Calculated properties

Calculations on Pd2Pt2SiGe (space group P3m1) (1 + 1 superlattice) with r²SCAN yield a DOS within ~0.4 eV of E_F of 0.296 states/eV per atom.

Calculations on HfZrCu2Ga2 (space group P-3m1) (1 + 1 superlattice) with OFR2 yield a DOS within ~0.4 eV of E_F of 0.632 states/eV per atom.